We ran rev-vdW-DF2 on SiH₃SiHSiH₃* on the Si-terminated RhSi(011) surface (MnP structure type, axes b < a < c) (remark: an adsorbate has partly split) and found that its shortest bond from adsorbate Si to surface Rh is 2.38 Å, its shortest bond from adsorbate Si to surface Si is 2.54 Å, its shortest bond from adsorbate H to surface Rh is 1.70 Å, its shortest bond from adsorbate H to surface Si is 1.78 Å, its longest Si-H bond length within the adsorbate is 1.76 Å and its longest Si-Si bond length within the adsorbate is 2.87 Å.

When the reaction HCHO* → HCO* + H* on Ru(10-11) is calculated with harmonic transition-state theory on optB88-vdW//rev-vdW-DF2 (remark: the same calculation in rev-vdW-DF2 missed its lab check on barriers), the log10 of the forward rate constant in s⁻¹ (200 °C) is 12.3, the log10 of the forward rate constant in s⁻¹ (300 °C) is 12.4, the log10 of the forward rate constant in s⁻¹ (400 °C) is 12.6, the log10 of the backward rate constant in s⁻¹ (300 °C, per site at unit coverages) is 7.5 and the log10 of the reaction probability per collision from the gas (300 °C) is 0.0.

When the transformation of H₂O plus Si(SiH₃)(OSiH₃)₃ into Si(OH)(OSiH₃)₃ plus SiH₄ under aqueous conditions (1 M undissociated species in pure water, implicit solvent only) is calculated with DLPNO-CCSD(T)/CBS//B3LYP-D4 plus ωB97M-V/SMD solvation (remark: checked against only a few measurements), the Gibbs energy of reaction at 25 °C is -121.0 kJ/mol.

When CH₃O on the mixed nickel/silicon-terminated NiSi (111) surface is calculated with r2SCAN+rVV10//rev-vdW-DF2 (remark: the same calculation in rev-vdW-DF2 missed its lab check), the formation energy (against CH4(g), H2O(g) and H2(g)) is -0.44 eV.

When NbRh [#51] (r²SCAN geometry, b < c < a setting) is calculated with HSE06, the ballistic conductance per area (across the (001) plane) is 0.871 ×10¹⁵ S/m², the ballistic conductance per area (across the (100) plane) is 0.651 ×10¹⁵ S/m², the ballistic conductance per area (across the (010) plane) is 0.949 ×10¹⁵ S/m², the ballistic conductance per area (across the (110) plane) is 0.955 ×10¹⁵ S/m², the ballistic conductance per area (across the (101) plane) is 0.858 ×10¹⁵ S/m² and the ballistic conductance per area (across the (011) plane) is 1.00 ×10¹⁵ S/m².

We ran ωB97M(2)//PBE0-D3(BJ) on the gas-phase reaction Al(CH3)2Cp → Al(CH2)Cp + CH4 (remark: not checked against measurements) and found that its reaction enthalpy at 298 K is 228.8 kJ/mol.

When the reaction Rh(acac)(CO)2* → Rh(CO)2* + acac* on Rh(111) precovered with 10.2 Si per nm² (1.57 nm² cell, acac: acetylacetonate) is calculated with rev-vdW-DF2 (remark: this method missed its lab check on clean surfaces' barriers), the activation barrier from the adsorbed reactant is 0.27 eV and the energy of the transition state relative to the gas-phase reactant is -2.72 eV.

We ran r2SCAN+rVV10 on a gain peak (mostly the Ge-H stretch of GeH3 bonded to Si) in the infrared difference spectrum (after less before, reacting groups only, field normal to the surface, 20 cm-1 line width) of the step GeH4(g) → GeH3* + H* (at the two atoms of one dimer (bare Si and bare Si)) on clean Si0.5Ge0.5(001)-2×1 (cell covering 2.5 square nanometres) (remark: not checked against measurements; this method's intensities are noisy on Si and Ge, and weak ones by twofold or more; the product may have lower forms) and found that its infrared intensity gained (per cell, as that of one line of the same height) is 35 km/mol.

When an In atom (neighbours O at 2.05, 2.06, 2.13 and 2.39 Å; H at 1.91 Å; nearest metal Zn at 3.17 Å; 1.86 Å from the defect) at an O vacancy holding one H (charge +1; as H on metal; the missing O was bonded to 3 In and 1 Ga; nearest metals In at 1.9 Å, In at 2.1 Å, Ga at 2.4 Å, In at 2.4 Å and Ga at 3.3 Å) in amorphous form of InGaZnO₄ is calculated with LAK on r2SCAN geometries (remark: such values missed their lab check, which had only other elements; a learned potential made the glass; includes a lasting rearrangement of the glass), the quadrupole coupling C_Q of ¹¹⁵In is 271 MHz and the field-gradient asymmetry η is 0.77.

We ran r2SCAN on a suspended (101̄0)-oriented film, 3.08 nm in thickness, of MoP (molybdenum phosphide) [#187] (22 atomic planes, top and bottom surfaces differ, upper one terminated by P) (remark: not checked against measurements) and found that its excess energy over the bulk crystal (0 K) is 0.133 eV/atom and its excess energy per nominal surface area (0 K) is 2.28 J/m².

We ran transition-state theory on r2SCAN+rVV10 (no better than guessing on published processes) on the initial uptake of bis(ethylcyclopentadienyl)ruthenium after the inhibitor 1-hexyne (100 Pa; a full layer wherever it stays) on bare Ru(0001) vs. methylated a-SiO₂ as a SiOCH model (2.8 nm⁻² Si-CH₃, 1.4 nm⁻² OH) (gas-phase precursor at a pressure of 10 Pa) (remark: this method missed its lab check on sticking probabilities; first steps on ideal surfaces, not a film's selectivity; one patch of a glass that a learned potential made; the slab may have a lower form; this approach missed its lab check on selectivity; uptake on Ru(0001) is rough; uptake on SiOCH may be too high) and found that its log10 of the uptake rate on Ru(0001) over that on SiOCH (250 °C) is -33.0 and its log10 of the uptake rate on Ru(0001) over that on SiOCH (350 °C) is -28.6.

When the reaction Cu(CH3C(O)CHC(CH2)O)(acac)* → Cu(acac)* + CH3C(O)CHC(CH2)O* on Al-terminated θ-CuAl2(001) (acac: acetylacetonate) is calculated with harmonic transition-state theory on RPBE//rev-vdW-DF2 (remark: the surface itself rearranges), the log10 of the backward rate constant in s⁻¹ (300 °C, per site at unit coverages) is 1.7.

We ran a collision-limit estimate on CCSD(T)//PBE0-D3(BJ) with Lindemann falloff on the gas-phase reaction SiCl3OCH(CH2N(CH3)2)(CH3) → CH3N(CH2)CH3 + SiCl3OCHCH3 (remark: not checked against measurements) and found that its log10 of an upper bound on the rate constant in s⁻¹ (300 °C, in 100 Pa of N2) is -9.6.

When an interstitial titanium atom (Tiᵢ) in 4H-silicon carbide (4H polytype, charge +2, spin 1, about C3v symmetry, nucleus: Ti with 6 C at 2.09 to 2.34 Å and 6 Si at 2.22 to 2.53 Å, part of the defect and with the most spin) is calculated with PBEsol on HSE06 geometries (remark: not checked against measurements), the quadrupole coupling eQVzz/h of ⁴⁷Ti is 34.5 MHz.

When SiH3(NMe2) adsorbed on bare α-MoO3(010) (coverage 0.77 per nm², intact) is calculated with r2SCAN+rVV10 (remark: the gap nearly closes, so it's sensitive to the cell and method; at best metastable, as a reacted form is lower in r2SCAN+rVV10), the net Bader charge on the adsorbate is 0.33 e, the vacuum level shift on adsorption is -0.98 eV and the magnitude of the adsorbate's Hirshfeld spin moment is 0.29 μB.

When the surface reaction Ir(CO)₃_ads → Ir(CO)₂_ads + CO_ads at the Al/Ir-terminated (110) surface of IrAl is calculated with rev-vdW-DF2 (remark: this method puts whole depositions too far uphill), the reaction energy (each species adsorbed separately) is -0.51 eV.

When the gas-phase dissociative ionization e⁻ + SeH(OMe) → Se(OMe) + H⁺ + 2 e⁻ is calculated with B2GP-PLYP-D3(BJ)//ωB97X-D3(BJ) (remark: not checked against measurements), the thermochemical threshold energy at 0 K is 16.43 eV.

We ran r2SCAN+rVV10 on tetragonal (P42/nmc) ZrO2 with Sc on 6.25% of the cation sites and compensating vacancies on 1.56% of the O sites (clamped to the polar phase's (001) plane at -1% biaxial strain, in its own lowest orientation, one quasi-random Zr30Sc2O63 cell) (remark: not checked against measurements) and found that its shortest edge of the pseudocubic cell is 5.009 Å, its middle edge of the pseudocubic cell is 5.093 Å and its longest edge of the pseudocubic cell is 5.208 Å.

We ran dielectric-dependent range-separated hybrid r2SCAN on substitutional In on the Mo site in freestanding 2H-MoTe₂ monolayer and found that its most stable charge with Fermi level in mid gap is 0.00 e, its highest stable charge is 1 e and its lowest stable charge is -2 e.

When Nb(CH₃O)₂ adsorbed on the Si-terminated NbSi₂(101̄2) surface is calculated with rev-vdW-DF2, the shortest bond from adsorbate Nb to surface Si is 2.56 Å, the shortest bond from adsorbate Nb to surface Nb is 3.20 Å, the shortest bond from adsorbate O to surface Si is 1.76 Å, the longest Nb-O bond length within the adsorbate is 2.30 Å and the longest C-O bond length within the adsorbate is 1.45 Å.

We ran PBEsol + spin-orbit coupling + Landauer transport on a junction of two bcc W(110) electrodes separated by H at 3.5 atoms per nm² (lower layer first, close-packed rows parallel) (remark: the same calculation in r2SCAN missed its lab check on sharp joins of pure metals; an idealized interface) and found that its specific resistance is 0.225 fΩ m², its mean electron reflection probability is 14.5 % and its Landauer conductance per area is 0.6411 ×10¹⁵ S/m².

When a vacant aluminum site complexed with an interstitial hydrogen atom (Va_{Al}–Hᵢ) in wurtzite aluminum nitride [#186] (charge +1, spin 3/2, about Cs symmetry, nucleus: N with 3 Al at 1.88 to 1.90 Å, with the most spin, mean of 3 alike) is calculated with r2SCAN on HSE06 geometries (remark: a state with opposed spins is lower; the ground state is unsure; in a test radical the isotropic part was over 25% off the all-electron value), the isotropic ¹⁴N hyperfine coupling a is 16.0 MHz and the axial ¹⁴N hyperfine coupling b (A∥ = a + 2b) is 12.3 MHz.

We ran r2SCAN+rVV10 on an unsupported 8-cation-layer HfO₂ (110) slab cleaved from the tetragonal P42/nmc phase (hkl relative to a 3.6 Å × 3.6 Å × 5.2 Å cell, unpassivated) (remark: the same calculation in HSE06 missed its lab check; it may have no barrier to the lower form; only metastable; the k-mesh can miss a band edge) and found that its ionisation energy (from the bulk band edge, mean of both faces) is 8.21 eV.

We ran ωB97M-V/C-PCM//B3LYP-D4 on Si–O bond cleavage in SiF₃-OGe(OH)₃ (a cluster model of SiGe oxide) by HF and H₃O⁺ in aqueous solution (1 M pre-complexed etchant, +3 explicit H2O, associative route) (remark: this method missed its lab check) and found that its Gibbs energy of the fourth transition state relative to the separated reactants (Si-O breaks, 25 °C) is 52.7 kJ/mol and its Gibbs energy of the product complex relative to the separated reactants (25 °C) is 43.6 kJ/mol.